Simulation summary

MgF2 (110), ligand transfer F* + GaCl3 → Cl* + GaFCl2, which hands Cl to a top Mg atom (originally bonded to 5 F), in-plane supercell area: 1.58 nm2 | rev-vdW-DF2//r²SCAN+rVV10 (remark: not checked against measurements) | pre-reaction adsorption energy, negative for a bound state -1.39 eV
bare Si(100), with buckled dimers (p(2×2)), reaction Zr(NEtMe)4 → Zr(NEtMe)3* + NEtMe* (dissociative adsorption), 1.18 nm² cell | r²SCAN+rVV10 (remark: not checked against measurements) | adsorption energy prior to reaction (negative values indicate binding) -4.32 eV | final-state energy referenced to the separated reactants -3.11 eV | ΔE_rxn relative to the separated reactants, best site found -5.31 eV
hydroxylated bixbyite In2O3(111), with 3.4 bridging OH per nm², reaction O-H* + Si2Cl6 → O-Si(SiCl3)Cl2* + HCl (first ligand exchange; SiCl3 = trichlorosilyl), 1.78 nm² cell | r²SCAN+rVV10 (remark: not checked against measurements; a more strongly bound state lies off this path) | adsorption energy prior to reaction, negative for binding -1.60 eV
β-Si3N4(0001) with 6.0 Si-H and 6.0 NH per 100 Å², etch step (*N)2(*NH)SiH + HCl(g) → (*N)(*NH)SiHCl + *NH (HCl breaking the Si-N back bond (to *N)), lateral cell size: 1.50 nm² | HSE06-D3(BJ)//r²SCAN+rVV10 (remark: not checked against measurements) | pre-reaction adsorption energy (negative = favorable) -0.36 eV | relative energy of the product (separated reactants = 0) 0.78 eV | product energy relative to the separated reactants at the best site found 0.02 eV
hydroxylated m-HfO2(001) with 7.6 bridging OH per nm², reaction O-AlMeCl* + H2O → O-AlCl(OH)* + CH4 (co-reactant's ligand exchange; following O-H* + AlMe2Cl → O-AlMeCl* + CH4; the grafted Al is bonded to two O and one OH of the surface), computational cell spanning 1.06 nm^2 | HSE06-D3(BJ)//r²SCAN+rVV10 (remark: not checked against measurements) | adsorption energy prior to reaction (negative values indicate binding) -1.02 eV | overall reaction energy ΔE (isolated reactants → isolated products) -1.47 eV | ΔE_rxn (separated reactants → separated products, best site found) -1.88 eV | reaction energy from isolated reactants to adsorbed products (before desorption) -1.75 eV | desorption energy of the gas-phase product 0.28 eV
clean mixed-dimer InP(001)-2×4, reaction GeH4(g) → GeH3* + H* (dissociative adsorption; GeH3 goes to the In atom and H to the P atom) at the two atoms of one dimer (bare In and bare P), computational cell spanning 2.77 nm^2 | r²SCAN+rVV10 (remark: not checked against measurements) | adsorption energy prior to reaction (negative values indicate binding) -0.33 eV | final-state energy referenced to the separated reactants -0.89 eV
α-cristobalite SiO2(101) at a hydroxyl coverage of 4.9 nm⁻² (one OH per silanol Si), reaction Ge-O-H* + GaMe3 → Ge-O-GaMe2* + CH4 (next cycle's ligand exchange; following O-H* + GeCl4 → O-GeCl3* + HCl and then O-GeCl3* + H2O → O-GeCl2(OH)* + HCl and then O-GeCl2(OH)* + H2O → O-GeCl(OH)2* + HCl and then O-GeCl(OH)2* + H2O → O-Ge(OH)3* + HCl; the grafted Ge is bonded to one O of the surface), computational cell spanning 1.63 nm^2 | r²SCAN+rVV10 (remark: not checked against measurements) | adsorption energy prior to reaction (negative values indicate binding) -0.87 eV | overall reaction energy ΔE (isolated reactants → isolated products) -1.34 eV | ΔE_rxn (separated reactants → separated products, best site found) -1.78 eV | reaction energy from isolated reactants to adsorbed products (before desorption) -1.63 eV | desorption energy of the gas-phase product 0.28 eV
pristine Ni(111) surface, reaction SiMe3(NMe2) → SiMe3* + NMe2* (dissociative adsorption), 0.83 nm² simulation cell | RPBE//r²SCAN+rVV10 (remark: not checked against measurements) | adsorption energy prior to reaction, negative for binding 0.67 eV | energy of the product at the best site found, relative to the separated reactants 0.79 eV
adsorbate-free Ge(001)-(2×1), reaction Sb(CH3)3(g) → Sb(CH3)2* + CH3* (dissociative adsorption; the two halves go to facing atoms of two dimer rows) at whichever two nearby dimer atoms give the lowest path (bare Ge and bare Ge), 2.56 nm² simulation cell | HSE06-D3(BJ)//r²SCAN+rVV10 (remark: not checked against measurements) | adsorption energy prior to reaction, negative for binding -1.74 eV | product energy referenced to the separated reactants -1.92 eV | energy of the product at the best site found, relative to the separated reactants -2.51 eV
hydroxylated rutile SnO2(110) with 4.7 terminal OH and 4.7 μ-OH per nm², reaction OH* + H2O2 → OOH* + H2O (surface group's replacement), 1.29 nm² simulation cell | RPBE//r²SCAN+rVV10 (remark: not checked against measurements; sensitive to the slab's thickness) | adsorption energy prior to reaction, negative for binding -0.14 eV | reaction energy ΔE, separated reactants → separated products 0.26 eV | reaction energy ΔE, separated reactants → separated products, at the most favorable site found -0.01 eV | reaction energy from separated reactants to adsorbed products, before desorption 0.03 eV | desorption energy of the gaseous product 0.23 eV
amorphous Al2O3 with 7.2 F/nm², ligand transfer F* + NbCl5 → Cl* + NbFCl4, which hands Cl to a top Al atom (originally bonded to 2 O and 2 F), in-plane supercell area: 1.11 nm2 | RPBE//r²SCAN+rVV10 (remark: not checked against measurements; one patch of a glass that a learned potential made; the surface is metastable, as it has a lower form) | pre-reaction adsorption energy, negative for a bound state -0.05 eV | overall reaction energy, separated reactants to separated products 0.03 eV | reaction energy from the separated reactants to the adsorbed products, before desorption 0.48 eV | product desorption energy -0.45 eV
bilayer-stepped 4H-SiC(000-1), otherwise H-saturated, reaction Si2H6(g) → SiH3* + SiH3* (dissociative adsorption; SiH3 goes to the C atom and SiH3 to the Si atom) at an atom of a step's edge and the lower terrace's nearest (bare Si and bare C), 2.62 nm² simulation cell | r²SCAN+rVV10 (remark: not checked against measurements) | adsorption energy prior to reaction, negative for binding -0.25 eV | product energy referenced to the separated reactants -2.40 eV